DFT results

* Ni-Cu compound Ni8Cu (I4/mmm), (110) facet, 10.4 Å film: DFT (r2SCAN) surface energy 2.55 J/m2
* Ag-Cu compound AgCu9 (Pmmm), (110) facet, 4.2 Å film: EAM (force field) surface energy 1.18 J/m2
* CHfNNb (11-20) surface (P3m1), 6.2 Å film: PET-MAD-S 1.6 (machine-learned potential) surface energy 3.10 J/m2
* trirutile O6Ta2Zn (001) surface, 9.2 Å film: OFR2 (remark: doubtful: it includes the strain energy of another functional's geometry) surface energy 1.95 J/m2
* Sr2Rh3Sb4 (strontium rhodium antimonide) (Fmmm), (001) facet, 19.9 Å film: r²SCAN+SOC (remark: doubtful: it includes the strain energy of another functional's geometry) surface energy 0.18 J/m2
* CaAuIn2 (Cmcm), (001) surface, 11.3 Å film: MACE-MPA-0 (machine-learned potential) surface energy 0.71 J/m2
* Ni-Mn-Ga compound Ni2MnGa (I4/mmm), (100) facet, 7.5 Å film: PET-OMat-S (machine-learned potential) surface energy 1.79 J/m2
* CaIrO4 (calcium iridium oxide) (P2_1/c), (010) facet, 10.3 Å film: DFT (r2SCAN) (remark: doubtful) surface energy 0.91 J/m2
* La-Rh-Sn compound La6RhSn2 (P-62m), (10-10) facet, 14.7 Å film: hybrid DFT (HSE06) (remark: doubtful: it includes the strain energy of another functional's geometry) surface energy 0.78 J/m2
* LaSSeTl (11-20) surface (R3m), 8.6 Å film: hybrid DFT (HSE06) surface energy 0.54 J/m2
* Ba-Mg-In compound Ba6Mg2In (Fmmm), (100) facet, 6.1 Å film: SG4 (remark: doubtful: it includes the strain energy of another functional's geometry) surface energy 0.40 J/m2
* SrNi2Ge2 (I4/mmm), (101) surface, 7.6 Å film: r²SCAN+rVV10 surface energy 1.22 J/m2
* NiSeS (P213), (001) surface, 11.3 Å film: DFT (r2SCAN) surface energy 0.29 J/m2
* Y6CoBr10 (P-1), (001) surface, 8.4 Å film: optB88-vdW (remark: doubtful: it includes the strain energy of another functional's geometry) surface energy 0.23 J/m2
* Au-Cu-Ga compound Au4CuGa (Cmmm), (100) facet, 8.3 Å film: PET-MAD-S 1.6 (machine-learned potential) surface energy 0.99 J/m2
* AuAg5 (P4/mmm), (110) surface, 8.1 Å film: hybrid DFT (HSE06) (remark: doubtful: it includes the strain energy of another functional's geometry) surface energy 0.86 J/m2
* NiAgSe3 (nickel silver selenide) (C2/m), (010) facet, 11.6 Å film: DFT (r2SCAN) surface energy 0.79 J/m2
* Rb3CrH6 (rubidium chromium hydride) (Fm-3m), (110) facet, 6.2 Å film: hybrid DFT (HSE06) surface energy 0.27 J/m2
* Ag-Cu-Ni-Sn compound AgCu3Ni2Sn2 (R-3m), (11-20) facet, 4.3 Å film: hybrid DFT (HSE06) (remark: doubtful: it includes the strain energy of another functional's geometry) surface energy 1.05 J/m2
* Ba-Pd-Zn compound Ba3Pd4Zn4 (I-43m), (100) facet, 7.9 Å film: DFT (LDA) (remark: doubtful: it includes the strain energy of another functional's geometry) surface energy 0.96 J/m2
* Ba2FN (10-10) surface (R-3m), 8.0 Å film: r²SCAN+D3(BJ) surface energy 0.87 J/m2
* TiNbGe (titanium niobium germanide) (P-62m), (10-10) facet, 11.9 Å film: hybrid DFT (HSE06) (remark: doubtful: it includes the strain energy of another functional's geometry) surface energy 2.47 J/m2
* Ag-Sn compound Ag4Sn (I4/m), (101) facet, 10.6 Å film: DFT (r2SCAN) surface energy 0.85 J/m2
* Ta-Pt-Zn compound TaPtZn2 (P4mm), (110) facet, 6.0 Å film: HSE03+SOC (remark: doubtful: it includes the strain energy of another functional's geometry) surface energy 1.75 J/m2